DFT results

## B3N2As [R32], -2.25% biaxial strain in the (0001) plane
r2SCAN+rVV10 results
energy relative to the unstrained cell: 16.98 meV/atom
mean in-plane stress, positive in tension: -9.524 GPa

## Ag2Te2O7 [Imma, orthorhombic], -0.75% biaxial strain in the (001) plane
DFT (PBEsol) results
energy relative to the unstrained cell: 0.999 meV/atom
mean in-plane stress, positive in tension: -1.528 GPa

## Zn3Al4Ga [R-3m, rhombohedral], +1.2% shear strain between [1-100] and [11-20]
PET-OMAD-S (machine-learned potential) results
energy relative to the unstrained cell: 0.201 meV/atom
shear stress: 0.311 GPa

## TlSe-type In0.5Ga0.5Te [I4/mcm, tetragonal], +2% uniaxial strain along [100]
DFT (PBEsol) results
energy relative to the unstrained cell: 1.202 meV/atom
uniaxial stress, positive in tension: 0.703 GPa

## MgCN2 [R-3m, rhombohedral], -1% uniaxial strain along [0001]
PET-OMat-S (machine-learned potential) results
energy relative to the unstrained cell: 1.135 meV/atom
uniaxial stress, positive in tension: -3.171 GPa

## TaP [I4_1md, tetragonal], +1% uniaxial strain along [001]
DFT-LDA results
energy relative to the unstrained cell: 1.171 meV/atom
uniaxial stress, positive in tension: 2.332 GPa

## Ga3NAs2 [I-4m2, tetragonal], +0.8% biaxial strain in the (001) plane
DFT (PBEsol) results
energy relative to the unstrained cell: 1.027 meV/atom
mean in-plane stress, positive in tension: 1.132 GPa

## CsHgGaF6 [P312, trigonal], +4.5% shear strain between [11-20] and [1-100]
PET-OMat-S+D3(BJ) (machine-learned potential) results
energy relative to the unstrained cell: 0.860 meV/atom
shear stress: 0.327 GPa

## MgGa2O4 [Pnma, orthorhombic], +2.25% shear strain between [100] and [010]
DFT (r2SCAN) results
energy relative to the unstrained cell: 0.867 meV/atom
shear stress: 1.290 GPa

## Al2TiO5 [Pnnm], +2% biaxial strain in the (010) plane
DFT (PBEsol) results
remark: doubtful: two programs disagree under PBEsol
energy relative to the unstrained cell: 7.411 meV/atom

## ψ-Au3In2, +1.6% biaxial strain in the (10-10) plane
MACE-MPA-0 (machine-learned potential) results
energy relative to the unstrained cell: 0.534 meV/atom
mean in-plane stress, positive in tension: 0.297 GPa

## InAl3PAs3 [Pmm2, orthorhombic], -2.4% uniaxial strain along [001]
DFT (PBEsol) results
energy relative to the unstrained cell: 2.630 meV/atom
uniaxial stress, positive in tension: -1.443 GPa